{"compound": "Ag2MgHfO4", "space_group": "P2/m", "method": "r²SCAN", "magnetic moment [μ_B/atom]": 0.00}
{"compound": "WClF3", "space_group": "Immm", "system": "neutral tungsten-site vacancy (V(W)), at the W-rich extreme", "method": "r²SCAN", "defect formation enthalpy ΔHf [eV]": -1.22}
{"compound": "Si2HCl", "space_group": "P3m1", "method": "r²SCAN", "magnetic moment [μ_B/atom]": 0.00}
{"compound": "HgNb2S4", "space_group": "R-3m", "method": "r²SCAN+rVV10", "average volume per atom [Å³ per atom]": 20.4}